formula	symmetry	case	expt.	method	result
Y3CaSi8	P-4m2	-	-	r2SCAN meta-GGA	crystal density 3.74 g/cm3; energy relative to competing phases 66 meV atom⁻¹; crystal binding energy relative to isolated atoms 4.84 eV/atom; D(E_F) 0.35 per eV per atom
SnCd2GeN4	I-4	-	-	r2SCAN meta-GGA	crystal density 6.86 g/cm3; energy relative to competing phases 75 meV atom⁻¹; crystal binding energy relative to isolated atoms 3.54 eV/atom
Be8Zn2Li3B3O16	P-4	-	-	r2SCAN meta-GGA	crystal density 3.56 g/cm3
AlReTiHf	F-43m	-	-	r2SCAN meta-GGA	crystal density 10.89 g/cm3; energy relative to competing phases 100 meV atom⁻¹; crystal binding energy relative to isolated atoms 5.96 eV/atom; D(E_F) 0.33 per eV per atom
Sn2Cd6Tl5Te5F11	P-4m2	NSP calculation	-	r2SCAN+rVV10	crystal density 6.72 g/cm3; crystal binding energy relative to isolated atoms 3.25 eV/atom
ordered Zr0.5Ti0.5Al3	P4/mmm	-	-	GGA-PBEsol	crystal density 3.80 g/cm3; energy relative to competing phases 24 meV atom⁻¹; D(E_F) 0.39 per eV per atom
W5O12	Aem2	-	-	r2SCAN meta-GGA	crystal density 9.25 g/cm3; energy relative to competing phases 77 meV atom⁻¹; crystal binding energy relative to isolated atoms 6.49 eV/atom
Ca4SbTe3	Pm-3m	-	-	r2SCAN meta-GGA	crystal density 4.25 g/cm3; energy relative to competing phases 106 meV atom⁻¹; crystal binding energy relative to isolated atoms 3.82 eV/atom; D(E_F) 0.55 per eV per atom
In3ClF2	R3	-	-	r2SCAN+rVV10	crystal density 4.92 g/cm3; energy relative to competing phases 91 meV atom⁻¹; crystal binding energy relative to isolated atoms 3.35 eV/atom
Hf7SiO16	P-4m2	-	-	r2SCAN meta-GGA	crystal density 9.85 g/cm3; crystal binding energy relative to isolated atoms 7.59 eV/atom
Sc3MnO	Pm-3m	-	-	r2SCAN meta-GGA	crystal density 3.97 g/cm3; energy relative to competing phases 3 meV atom⁻¹; crystal binding energy relative to isolated atoms 4.96 eV/atom; D(E_F) 0.87 per eV per atom
ReTa3Zr2	P63/mmc	-	-	r2SCAN meta-GGA	crystal density 12.93 g/cm3; crystal binding energy relative to isolated atoms 7.34 eV/atom; D(E_F) 1.066 per eV per atom
Re2Bi3O9	C2/m	-	-	r2SCAN meta-GGA	crystal density 10.06 g/cm3; energy relative to competing phases 172 meV atom⁻¹; crystal binding energy relative to isolated atoms 4.74 eV/atom; D(E_F) 0.32 per eV per atom
Sc2NbWC3H	R-3m	-	-	r2SCAN meta-GGA	crystal density 7.37 g/cm3; energy relative to competing phases -10 meV atom⁻¹; crystal binding energy relative to isolated atoms 6.60 eV/atom; D(E_F) 0.27 per eV per atom
Ni3W2P	P63/mmc	-	-	r2SCAN meta-GGA	crystal density 13.46 g/cm3; crystal binding energy relative to isolated atoms 5.79 eV/atom; D(E_F) 0.48 per eV per atom
Be2SiC2	P42/nmc	-	-	r2SCAN+rVV10	crystal density 2.85 g/cm3; energy relative to competing phases 187 meV atom⁻¹; crystal binding energy relative to isolated atoms 5.72 eV/atom
Cd2Sr3Sb2F4	I4/mmm	-	-	r2SCAN+rVV10	crystal density 5.72 g/cm3; energy relative to competing phases 36 meV atom⁻¹; crystal binding energy relative to isolated atoms 4.19 eV/atom
RuNiHf2	Fm-3m	-	-	r2SCAN meta-GGA	crystal density 13.01 g/cm3; crystal binding energy relative to isolated atoms 6.49 eV/atom; D(E_F) 0.587 per eV per atom
Ni3P	I-4	-	density 7.833 g/cm³ (x-ray)	r2SCAN meta-GGA	crystal density 8.08 g/cm3; energy relative to competing phases -16 meV atom⁻¹; crystal binding energy relative to isolated atoms 4.77 eV/atom; D(E_F) 0.54 per eV per atom
Sn3Zn8PbO16	P2	-	-	r2SCAN meta-GGA	crystal density 6.79 g/cm3; energy relative to competing phases 10 meV atom⁻¹; crystal binding energy relative to isolated atoms 4.09 eV/atom
Ti2ZrGaBiPb3O12	P42mc	-	-	r2SCAN meta-GGA	crystal density 7.98 g/cm3; energy relative to competing phases 49 meV atom⁻¹; crystal binding energy relative to isolated atoms 5.47 eV/atom
Na3CuTa4O12	P42/nmc	-	-	r2SCAN meta-GGA	crystal density 7.63 g/cm3; energy relative to competing phases 31 meV atom⁻¹; crystal binding energy relative to isolated atoms 6.38 eV/atom
CrV3B2	Amm2	-	-	r2SCAN meta-GGA	crystal density 6.14 g/cm3; energy relative to competing phases 86 meV atom⁻¹; crystal binding energy relative to isolated atoms 5.56 eV/atom; D(E_F) 0.36 per eV per atom
Cd2Sr2SbAsF2	R3m	-	-	r2SCAN+rVV10	crystal density 5.58 g/cm3; energy relative to competing phases 87 meV atom⁻¹; crystal binding energy relative to isolated atoms 3.74 eV/atom